Computed values

formula; case; functional; avg. Ti-F bond length, deposit–substrate [Å]
L10 TiAl(111) with one adsorbed F atom per cell; 111 Å² surface cell; r2SCAN meta-GGA; 1.99